Simulation summary

| crystal | system | theory | remark | result |
|---|---|---|---|---|
| gas-phase dissociation MeC≡CMe⁺ → CH3CC + CH3⁺ | parent molecule: 2-butyne | ωB97M-V//ωB97X-D3(BJ) | not checked against measurements | dissociation energy at 0 K 6.05 eV |
| β-Si₃N₄(0001) slab carrying 6.0 OH and 6.0 NH surface groups per nm² | reaction N-H* + Mo(NMe2)4 → N-Mo(NMe2)3* + HNMe2 (Mo(NMe2)4 = tetrakis(dimethylamido)molybdenum), 1.50 nm² surface unit cell | optB88-vdW//r2SCAN+rVV10 | r2SCAN+rVV10 missed its lab check on barriers; a higher saddle may lie on the way; an unconfirmed saddle; its electronic state is in doubt; the slab has a lower form | activation barrier (from the adsorbed state) 1.17 eV; transition-state energy (relative to the separated reactants) 0.12 eV |